Simulation summary

Calculations on a carbon-on-oxygen substitution complexed with an iron-on-gallium substitution in monoclinic gallium oxide with HSE06 (remark: the host may rearrange around C_O–Fe_Ga(+6); C_O–Fe_Ga(+6) may not be converged; C_O(+5) may not be converged) yield an E_bind (Fermi level at the host's own trapped hole's level, isolated defects minus complex) of 2.22 eV.